Simulation summary

Task: estimate the vdW-DF2 result for NH3 adsorbed on W(110)-(2×1)-O with 0.5 ML O in threefold hollows (adsorbed as the whole molecule, 0.88 per square nanometre).
Answer: d_min(N_ads-W_surf) 2.38 Å